DFT results

Within r²SCAN, Cu6Se3S (R3) is found to have a mass per unit volume of 6.598 g cm⁻³, an avg. NN distance rNN of 2.393 Å, an a-axis lattice constant of 6.190 Å, a unit-cell parameter c of 14.80 Å, a mean nearest-neighbour (NN) distance of sulfur for a coordination number of 6 of 2.373 Å and a mean nearest-neighbour (NN) distance of selenium for a coordination number of 6 of 2.480 Å. SnPbSe₂ (P6₃mc, #186) was studied in r2SCAN+rVV10, where its mass per unit volume equals 6.028 g cm⁻³, its avg. NN distance rNN equals 2.786 Å, its a-axis lattice constant equals 4.007 Å, its unit-cell parameter c equals 19.17 Å and its avg. NN distance at the Pb site (4 neighbors) equals 3.005 Å. Pb₄CdSnS₆ (P-3m1, #164) was studied in HSE06, where its mass per unit volume equals 6.903 g cm⁻³, its avg. NN distance rNN equals 2.907 Å, its a-axis lattice constant equals 4.141 Å, its unit-cell parameter c equals 20.29 Å and its avg. NN distance at the S site (6 neighbors) equals 2.930 Å. Within r²SCAN, NbIrCu₄ (F-43m, #216) is found to have a mass per unit volume of 11.82 g cm⁻³, an avg. NN distance rNN of 2.506 Å, an a-axis lattice constant of 6.717 Å and an avg. NN distance at the Ir site (16 neighbors) of 2.815 Å. Within HSE06, ZnPbHg₂SeTe₃ (Pmm2, #25) is found to have a mass per unit volume of 6.833 g cm⁻³, an avg. NN distance rNN of 2.733 Å, an a-axis lattice constant of 4.502 Å, a b-axis lattice constant of 10.03 Å, a unit-cell parameter c of 6.114 Å and an avg. NN distance at the Pb site (4 neighbors) of 3.126 Å. Cr₅Pb (Cmmm, #65) was studied in PBEsol (remark: doubtful), where its mass per unit volume equals 9.616 g cm⁻³, its avg. NN distance rNN equals 2.458 Å, its a-axis lattice constant equals 4.275 Å, its b-axis lattice constant equals 12.48 Å, its unit-cell parameter c equals 3.023 Å and its mean first-shell distance at the Cr site equals 2.678 Å. Within PBEsol, AuNa₂Ag (I-4m2, #119) is found to have a mass per unit volume of 7.390 g cm⁻³, an avg. NN distance rNN of 2.947 Å, a mean nearest-neighbour (NN) distance of silver for a coordination number of 12 of 3.098 Å and a mean nearest-neighbour (NN) distance of sodium for a coordination number of 12 of 3.098 Å. CdInPSe (R3m, #160) was studied in r²SCAN, where its mass per unit volume equals 5.148 g cm⁻³, its avg. NN distance rNN equals 2.573 Å, its a-axis lattice constant equals 4.230 Å, its unit-cell parameter c equals 21.06 Å and its avg. NN distance at the Se site (4 neighbors) equals 2.661 Å. TaWAu₈ (Cmmm, #65) was studied in r²SCAN, where its mass per unit volume equals 18.70 g cm⁻³, its avg. NN distance rNN equals 2.859 Å, its a-axis lattice constant equals 4.073 Å, its b-axis lattice constant equals 20.76 Å, its unit-cell parameter c equals 4.076 Å and its avg. NN distance at the W site (12 neighbors) equals 2.856 Å. CsLiZnSe₂ (I-4m2, #119) was studied in r²SCAN, where its mass per unit volume equals 4.635 g cm⁻³, its avg. NN distance rNN equals 2.771 Å, its a-axis lattice constant equals 4.206 Å, its unit-cell parameter c equals 14.71 Å and its avg. NN distance at the Se site (4 neighbors) equals 2.527 Å. Within r²SCAN, Mg₂TeS (P-4m2, #115) is found to have a mass per unit volume of 3.126 g cm⁻³, an avg. NN distance rNN of 2.564 Å, a mean nearest-neighbour (NN) distance of tellurium for a coordination number of 4 of 2.748 Å and a mean nearest-neighbour (NN) distance of sulfur for a coordination number of 4 of 2.502 Å. Within r²SCAN, MgZn5S5Se (P3m1) is found to have a mass per unit volume of 3.969 g cm⁻³, an avg. NN distance rNN of 2.350 Å, an a-axis lattice constant of 3.873 Å, a unit-cell parameter c of 19.02 Å and an avg. NN distance at the Mg site (4 neighbors) of 2.414 Å.